Calculated properties

We ran PBEsol+D3(BJ) on a neutral native gallium interstitial in monoclinic InGa3AlAs5 (Cm, monoclinic) (30-atom cell, from the pure elements) (remark: doubtful: it includes the strain energy of another functional's geometry) and found that its E_f is 1.76 eV.

When neutral antisite sulfur on the hafnium sublattice (next to 6 Se) in trigonal Hf2SSe3 (P3m1, trigonal) (24-atom cell, from the pure elements) is calculated with PBE+D3(BJ), the E_f is 5.27 eV.